DFT results

r2SCAN+rVV10 gives CS14(10-10) (space group #166) a surface energy of 0.16 J/m2. r²SCAN gives β-C2O4Rb2(0 1 1) a surface energy of 0.23 J/m2. r²SCAN gives As7Be8EuNa7O32Si(1 0 0) (space group #1) (remark: may be polar) a surface energy of 0.72 J/m2. r²SCAN gives MnRu2TiV4(1 0 1) (space group #123) a surface energy of 2.91 J/m2. r²SCAN predicts that the (110) surface of Sr23AgZr4O32 (space group Cmmm) has a surface energy of 0.62 J/m2. r²SCAN predicts that IrNaS2(10-13) (space group #164) has a surface energy of 0.80 J/m2. r²SCAN predicts that the (331) surface of rock-salt ZnO (space group Fm-3m) has a surface energy of 1.38 J/m2. r²SCAN predicts that O18Ru4Ta5(0 0 1) (space group #136) has a surface energy of 1.71 J/m2. r2SCAN+rVV10 predicts that B2BaO4(0 1 0) (space group #41) has a surface energy of 0.39 J/m2. r²SCAN predicts that C2HfMo(10-10) (space group #194) has a surface energy of 2.94 J/m2. r²SCAN gives the (111) surface of Ta2Al2GeSi (space group Amm2) a surface energy of 1.58 J/m2. r²SCAN gives GeN2Sc3(20-21) (space group #194) a surface energy of 1.53 J/m2. r²SCAN predicts that the (211) surface of BeGeAs2 (space group I-42d) has a surface energy of 1.00 J/m2. r²SCAN predicts that Al2GeSc(1 1 0) (space group #139) has a surface energy of 1.16 J/m2. r2SCAN+rVV10 gives F3NU(11-23) (space group #167) a surface energy of 0.65 J/m2. r²SCAN gives N2TaZr3(0 1 0) (space group #63) a surface energy of 2.30 J/m2.